According to SCAN, cubic ordered GaAs<sub>0.25</sub>P<sub>0.75</sub> (P-43m) (remark: doubtful: the cell isn't fully relaxed) has an E<sub>mix</sub> (ref. GaP and GaAs, both F-43m) of 6.283 meV/atom.

According to PBE, cubic ordered GaAs<sub>0.75</sub>P<sub>0.25</sub> (P-43m) has an E<sub>mix</sub> (ref. GaP and GaAs, both F-43m) of 5.934 meV/atom.

At the GFN1-xTB (tight binding) level, CuAu-ordered GaAs<sub>0.5</sub>P<sub>0.5</sub> shows an E<sub>mix</sub> (ref. GaP and GaAs, both F-43m) of -20.50 meV/atom.